Task: estimate the r2SCAN+rVV10 result for SiH2(NEt2)2 adsorbed on bare TiN(111), ending in Ti (non-dissociative adsorption, θ = 0.68 nm⁻²) (remark: the slab's magnetism is unchecked; the slab's magnetism is probably much exaggerated; at best metastable, as a reacted form is lower in r2SCAN+rVV10).
Answer: largest Δr(C–N) upon adsorption 0.035 Å